First-principles data

We ran r2SCAN on AgMgF6 in P-1 and found that its 4d-projected electron count per Ag site in the occupied bands is 8.6, its DOS-weighted average of E − E_VBM over occupied Ag 4d states is -4.79 eV, its 2p-projected electron count per F site in the occupied bands is 5.6 and its DOS-weighted average of E − E_VBM over occupied F 2p states is -2.48 eV.
We ran r2SCAN on monoclinic LaAg9Zn3 in C2/m, #12 and found that its interband ε_2 at 3 eV is 5.6 and its interband ε_2 at 5 eV is 5.0.